Simulation summary

Within r2SCAN+U, manganese dioxide [Pnma] is found to have a modulus of rigidity of 99 GPa and a modulus of elasticity in tension of 257 GPa.
RbNaGd₂O₄ [Cmcm] was studied in DFT-PBE, where its V/N equals 16.8 Å3/atom.
Li₂MgRuSi [R3m] was studied in r2SCAN+rVV10, where its magnetization M equals 0.00 Bohr magnetons per atom.
BaPt2 [P6/mmm] was studied in DFT-PBE, where its magnetization M equals 0.00 Bohr magnetons per atom.
Ba₂Mn₄GeP₃ [P4mm] was studied in DFT (r2SCAN), where its density ρ equals 5.07 g/cm³, its E_hull (compound itself excluded from the hull) equals 37 meV atom⁻¹, its cohesive energy per atom equals 3.98 eV per atom and its D(EF) equals 0.25 per eV per atom.
Within r2SCAN+rVV10, CsRbSe [P4/mmm] is found to have an E_f of -1.28 eV per atom.
Within DFT (r2SCAN), Fe₃Co₃Pd₂ [R3̄m] is found to have a V/N of 12.6 Å3/atom.
LiMnNiSi [F4̄3m] (double counting: fixed, kelvin: 1200) was studied in PBEsol+DMFT at 1200 K with a fixed double counting, paramagnetic, where its Eg (DMFT, paramagnetic) equals 0.0 eV, its largest long-lived local moment along one axis in paramagnetic DMFT equals 3.3 Bohr magnetons and its highest DMFT-calculated instantaneous local moment along the quantization axis equals 3.52 Bohr magnetons.